First-principles data

According to LC-ωPBE-D3(BJ)/SMD//B3LYP-D4 with no outer waters and a literature proton hydration energy, the aqueous half-reaction [Fe(C6H5N3)(H2O)5]³⁺ + e⁻ ⇌ [Fe(C6H5N3)(H2O)5]²⁺ (ligand, in any protonation state: benzotriazole) (remark: the same calculation in ωB97M-V/SMD missed its lab check; the method's mean absolute error on like measurements is 0.44 V) has an E° vs SHE of 1.92 V.

According to r2SCAN, a Zn atom (bonded to 4 O; 2.38 Å from the defect) at interstitial H (charge -1; as a hydroxyl; nearest metals Zn at 2.4 Å, Zn at 2.4 Å, Zn at 2.4 Å, Zn at 2.9 Å and Zn at 3.0 Å) in amorphous InGaZnO4 (a-InGaZnO4) (remark: such values missed their lab check; a learned potential made the glass; metals trap two of the electrons, and in HSE06 such forms are almost never as stable as charge +1; includes a lasting rearrangement of the glass) has an electric quadrupole interaction constant C_Q(⁶⁷Zn) of -25.9 MHz and a quadrupolar asymmetry of 0.66.

According to r2SCAN+rVV10//rev-vdW-DF2, layer of Cl adatoms on the (110) surface of CoAl with mixed Al-Co termination (surface cell area 0.91 nm²) (remark: not checked against measurements; at best metastable in rev-vdW-DF2; the energy of spin polarization is rev-vdW-DF2's; the slab's lower magnetic state isn't used) has a mean energy of formation per adsorbate from Cl2(g) at 13.2 per nm² of -1.57 eV.

At the HSE06 ΔSCF on r2SCAN geometries level, a pair made of O-site C and Ga-site Ge in monoclinic Ga2O3 (charge +1, on the O site with 3 Ga at 1.84 to 1.94 Å and the Ga site with 4 O at 1.84 to 1.87 Å, atom: Ge with 3 O at 1.79 to 1.82 Å and 1 C at 1.91 Å, part of the defect) (remark: such values missed their lab check) shows a ΔE_B(Ge 2p) relative to Ge_Ga (q = +1) of -0.68 eV.

According to HSE06, O-site F in theta-Al2O3 (charge 0, spin 1/2, on the O site with 3 Al at a mean 1.79 Å, about Cs symmetry, nucleus: O with 3 Al at 1.76 to 1.87 Å, 3.05 Å from the atom with the most spin) (remark: this charge is never the stable one) has a smallest-magnitude principal value of the ¹⁷O hyperfine tensor of -26.2 MHz, a principal component of A(¹⁷O) with the second-largest magnitude of -26.3 MHz, a ¹⁷O A-tensor eigenvalue of largest magnitude of -36.8 MHz and a core-polarization contribution to the ¹⁷O isotropic hyperfine coupling constant of 2.21 MHz.

According to r2SCAN+rVV10, CF3COOH adsorbed on hydroxylated α-quartz SiO2(0001) with 9.7 geminal OH groups per nm² (0.70 intact molecules per nm²) (remark: this method missed its lab check) has an adsorption energy E_ads (negative = exothermic) of -0.64 eV.

According to vdW-DF2, HCl adsorbed on bare TiN(111), ending in Ti (coverage 1.08 per nm², intact) (remark: at best metastable, as a reacted form is lower in r2SCAN+rVV10) has a d_min(Cl_ads-Ti_surf) of 2.73 angstrom.

According to r2SCAN+rVV10//rev-vdW-DF2, the cobalt (0001) surface with adsorbed C2H5 (surface cell area 0.85 nm²) (remark: not checked against measurements; its magnetic state may differ from rev-vdW-DF2's) has an integral formation energy per adsorbate at 4.7 nm⁻², CH4(g)/H2(g) references of 1.13 eV, an integral formation energy per adsorbate at 5.9 nm⁻², CH4(g)/H2(g) references of 1.23 eV, an integral formation energy per adsorbate at 8.2 nm⁻², CH4(g)/H2(g) references of 1.53 eV and an integral formation energy per adsorbate at 9.4 nm⁻², CH4(g)/H2(g) references of 1.78 eV.

According to ωB97M-V without VV10//ωB97X-D3(BJ), gaseous MnH(CO)3 (name: tricarbonylhydridomanganese) (remark: a ground state's spin is unsure) has a total dipole moment of 1.77 D.

According to HSE06 on r2SCAN geometries, a Ga atom (bonded to 4 O; 3.61 Å from the defect) at an O vacancy holding one H (charge +1; as H on metal; the missing O was bonded to 1 In, 1 Ga and 1 Zn; nearest metals Ga at 1.6 Å, Zn at 2.0 Å, In at 2.4 Å, Zn at 3.5 Å and Zn at 3.7 Å) in amorphous In-Ga-Zn-O (In:Ga:Zn = 2:1:2) (remark: such values missed their lab check; a learned potential made the glass) has a ⁷¹Ga quadrupolar coupling constant C_Q of -21.5 MHz.

According to r2SCAN + harmonic transition-state theory, near-interface oxygen vacancy in a-Al2O3/a-InGaZnO4 (2.0 Å into the amorphous Al2O3 from interface 2, total charge +2, reaction: H in the O vacancy + H on a nearby anion → the vacancy + H2) (remark: one path at one site in one model; may include a change elsewhere in the stack; an end point may not be fully relaxed; only H's modes are counted, with one too many at the saddle; no tunnelling; not checked against measurements) has a ratio of reverse rate constants for H and D, k_r(H)/k_r(D), at 125 °C of 1.0 and a ratio of reverse rate constants for H and D, k_r(H)/k_r(D), at 400 °C of 1.2.

At the RPBE//rev-vdW-DF2 level, Si2H6* dissociation to 2 SiH3* on Ir(111) pre-covered with 7.8 Si atoms/nm² (surface cell area 1.03 nm²) (remark: the reactant is unbound in this method, so this means little) shows an E_TS − E_IS, with the adsorbed reactant as initial state of 0.89 eV.

At the rev-vdW-DF2//r2SCAN+rVV10 level, the reaction Mo(CO)6 → Mo(CO)5* + CO* at a full inhibitor layer of trimethoxy(phenyl)silane (bound by SiPh(OMe)3 → SiC9H13O3* + ½ H2; 1.3 per nm²) on bare Mo(110) (1.54 nm² cell) (remark: not checked against measurements) shows a reaction energy with the products still adsorbed, referenced to the separated reactants of -3.31 eV.

According to rev-vdW-DF2//r2SCAN+rVV10, the reaction Si-H* + SiMe3(NMe2) → Si-SiMe3* + HNMe2 (SiMe3(NMe2) = (dimethylamino)trimethylsilane) on (110)-oriented silicon terminated with one hydrogen per topmost surface atom (1.25 nm² supercell) (remark: not checked against measurements) has a reaction energy with the products still adsorbed, referenced to the separated reactants of 0.00 eV, a net reaction energy with reactants and products at infinite separation of 0.32 eV and a byproduct desorption energy, E_des of 0.32 eV.

At the r2SCAN level, an O atom (bonded to 2 In and 1 Ga; 3.17 Å from the defect) at an O vacancy (charge 0; the missing O was bonded to 4 In; nearest metals In at 1.7 Å, In at 2.1 Å, In at 2.2 Å, In at 2.4 Å and Ga at 3.4 Å) in amorphous In-Ga-Zn-O (In:Ga:Zn = 3:1:2) (remark: such values missed their lab check; a learned potential made the glass; includes a lasting rearrangement of the glass) shows a C_Q(¹⁷O) of 4.68 MHz and a quadrupolar asymmetry of 0.78.

At the rev-vdW-DF2 level, the band of the O-H stretch of hydrogen-bonded OH bonded to two Hf (2 modes per cell) at the reacting site before the step O-H* + SiMe3(NMe2) → O-SiMe3* + HNMe2 on hydroxylated monoclinic HfO2(-111), with 2.3 terminal OH and 2.3 bridging OH per nm² (1.3 nm² cell) shows an avg. bond length (stretching bonds) of 1.012 angstrom.

According to transition-state theory with Eckart tunneling on ωB97M-V//ωB97X-D3(BJ), the gas-phase ligand-exchange reaction CuCl + Al(C2H5)3 → Cu(C2H5) + Al(C2H5)2Cl (remark: not checked against measurements; in ωB97M-V at 300 °C it's limited by collisions, so only an upper bound; overstated, as the saddle lies below the reactants; the pair may be trapped as a complex) has a decadic logarithm of the fraction of reactive collisions in the infinite-pressure limit at 100 °C of 0.0, a decadic logarithm of the fraction of reactive collisions in the infinite-pressure limit at 200 °C of 0.0, a decadic logarithm of the fraction of reactive collisions in the infinite-pressure limit at 300 °C of 0.0 and a decadic logarithm of the fraction of reactive collisions in the infinite-pressure limit at 400 °C of 0.0.

According to r2SCAN with half a core hole, the mean spectrum of 8 random O atoms in amorphous oxide of In and Zn in the atomic ratio 1:1 (pristine structure from quench run 3, 1 eV line broadening, absolute energy scale set by the measured peak of ZnO) (remark: such values missed their lab check; a learned potential made the glass) has an O K-edge XANES onset energy at σ = 0.25 Mb of 531.77 eV, an E_centroid (O K-edge XAS, 528–548 eV) of 538.61 eV, an O K-edge XAS peak position (1st of 2 peaks) of 533.9 eV and an energy of the 2nd of 2 peaks in the O K-edge XANES of 537.6 eV.

According to HSE06 on r2SCAN geometries, a Zn atom (bonded to 4 O; 2.30 Å from the defect) at interstitial H (charge +1; as a hydroxyl; nearest metals Zn at 2.3 Å, Zn at 2.4 Å, In at 2.7 Å, In at 2.8 Å and Ga at 2.9 Å) in amorphous In-Ga-Zn oxide (In:Ga:Zn = 4:2:3) (remark: such values missed their lab check; a learned potential made the glass; the structure isn't a minimum in HSE06; includes a lasting rearrangement of the glass) has an electric quadrupole interaction constant C_Q(⁶⁷Zn) of 12.4 MHz.

According to r2SCAN+rVV10, wurtzite Al0.67Sc0.33N carrying Mg on the cation sublattice at 4.17% site occupancy and O on the anion sublattice at 4.17% site occupancy (0 GPa, Al30Sc16Mg2N46O2 quasirandom supercell, single configuration) (remark: this method missed its lab check) has a high-frequency dielectric constant perpendicular to the c axis of 4.91 and a high-frequency dielectric constant parallel to the c axis of 5.16.

At the HSE06 level, free-standing h-BN monolayer with an Pd adatom (remark: such sites, shapes and spins missed their lab check) shows a net spin magnetic moment (q = -1) of 1 μ_B, a d_NN(Pd–B), q = -1 of 2.09 angstrom and a Bader charge of the Pd atom in charge state -1 of -0.59 e.

According to harmonic transition-state theory on rev-vdW-DF2, the reaction AlBrI3* → AlI3* + Br* on Al-terminated Al3Ta(110) (remark: this method missed its lab check on barriers) has a lg(k_rev/s⁻¹) at 300 °C, site-normalised, unit coverages of 6.0.

At the RPBE at r2SCAN's lattice level, a pair made of Si-site B and N-site C in β-Si3N4 (charge state +1, C1 symmetry) shows a ⟨d(B–N)⟩ over 3 N neighbors of the defect B of 1.488 angstrom and a C–N bond length at the defect of 1.550 angstrom.

According to HSE06 on r2SCAN geometries, an extra La atom in organosilicate glass (SiCOH) with CH2 as a quarter of its bridges (charge 0, mean over cells' lowest sites) (remark: not checked against measurements; the glass is a bond-switching model) has a solution energy with a gas-phase La atom as reference of -2.37 eV.